DFT results

We ran r²SCAN+U+V on rock salt chromium nitride (#225) (element: Cr) and found that its average Hubbard interaction ⟨U⟩ by the linear-response (LR) method at the r2SCAN level is 5.97 eV and its average intersite interaction V with the ligands from r2SCAN linear-response theory is 0.83 eV.